Sc4B3C4 (space group Cmmm, No. 65) by r²SCAN (remark: metallic, and in good metals electrons carry most of the heat) → B/G ratio 2.95, speed of longitudinal sound waves 7.97 km s⁻¹, transverse elastic wave velocity vt 3.85 km s⁻¹, average speed of sound 4.33 km s⁻¹, Debye characteristic temperature 575 K, minimal lattice thermal conductivity (k_min) 1.7 W m⁻¹ K⁻¹